DFT results

r²SCAN predicts that LaSc2Ga3 (No. 123) has an orbital-resolved DOS at E_F for La 5d (eV⁻¹ per La atom) of 0.56, an orbital-resolved DOS at E_F for La 4f (eV⁻¹ per La atom) of 0.12, an orbital-resolved DOS at E_F for Sc 3d (eV⁻¹ per Sc atom) of 0.49, an orbital-resolved DOS at E_F for Ga 4s (eV⁻¹ per Ga atom) of 0.039 and an orbital-resolved DOS at E_F for Ga 4p (eV⁻¹ per Ga atom) of 0.23.
r²SCAN predicts that Y2Ir4GaSi3 (No. 115) has an orbital-resolved DOS at E_F for Y 4d (eV⁻¹ per Y atom) of 0.74, an orbital-resolved DOS at E_F for Ir 5d (eV⁻¹ per Ir atom) of 0.43, an orbital-resolved DOS at E_F for Ga 4s (eV⁻¹ per Ga atom) of 0.032, an orbital-resolved DOS at E_F for Ga 4p (eV⁻¹ per Ga atom) of 0.47 and an orbital-resolved DOS at E_F for Si 3p (eV⁻¹ per Si atom) of 0.37.
r²SCAN predicts that Y4SnCSb (No. 63) has an orbital-resolved DOS at E_F for Y 4d (eV⁻¹ per Y atom) of 0.91, an orbital-resolved DOS at E_F for Sn 5s (eV⁻¹ per Sn atom) of 0.009, an orbital-resolved DOS at E_F for Sn 5p (eV⁻¹ per Sn atom) of 0.10, an orbital-resolved DOS at E_F for C 2p (eV⁻¹ per C atom) of 0.068, an orbital-resolved DOS at E_F for Sb 5s (eV⁻¹ per Sb atom) of 0.008 and an orbital-resolved DOS at E_F for Sb 5p (eV⁻¹ per Sb atom) of 0.057.
r²SCAN gives KAuIn3 (No. 107) an orbital-resolved DOS at E_F for Au 5d (eV⁻¹ per Au atom) of 0.087, an orbital-resolved DOS at E_F for In 5s (eV⁻¹ per In atom) of 0.084 and an orbital-resolved DOS at E_F for In 5p (eV⁻¹ per In atom) of 0.56.
r²SCAN predicts that LuPtGe (No. 62) has an orbital-resolved DOS at E_F for Lu 5d (eV⁻¹ per Lu atom) of 0.42, an orbital-resolved DOS at E_F for Lu 4f (eV⁻¹ per Lu atom) of 0.002, an orbital-resolved DOS at E_F for Pt 5d (eV⁻¹ per Pt atom) of 0.20, an orbital-resolved DOS at E_F for Ge 4s (eV⁻¹ per Ge atom) of 0.023 and an orbital-resolved DOS at E_F for Ge 4p (eV⁻¹ per Ge atom) of 0.31.
r²SCAN predicts that ordered Y2Ga0.5Al0.5 (No. 15) has an orbital-resolved DOS at E_F for Y 4d (eV⁻¹ per Y atom) of 0.95, an orbital-resolved DOS at E_F for Ga 4s (eV⁻¹ per Ga atom) of 0.020, an orbital-resolved DOS at E_F for Ga 4p (eV⁻¹ per Ga atom) of 0.32 and an orbital-resolved DOS at E_F for Al 3p (eV⁻¹ per Al atom) of 0.35.
r2SCAN+rVV10 predicts that Y4S3 (R-3m) has an orbital-resolved DOS at E_F for Y 4d (eV⁻¹ per Y atom) of 0.54 and an orbital-resolved DOS at E_F for S 3p (eV⁻¹ per S atom) of 0.045.
r²SCAN predicts that CrIr2 (No. 62) has an orbital-resolved DOS at E_F for Cr 3d (eV⁻¹ per Cr atom) of 0.38 and an orbital-resolved DOS at E_F for Ir 5d (eV⁻¹ per Ir atom) of 0.37.